Computed values

crystal	system	functional	Si-As Wiberg bond order (bond to the leaving group)	intrinsic atomic orbital charge on the central Si [e]	intrinsic atomic orbital charge on the leaving As [e]
the first transition state in the aqueous cleavage of the Si-As bond of SiH2(OH)-AsH2 (a cluster model of arsenic-doped silicon) by water (helped by H3PO4)	3 further explicit waters, etchant at 1 mol/L, direct path with no adduct; at this point: H transfer	ωB97M-V/SMD//B3LYP-D4	0.88	1.02	0.25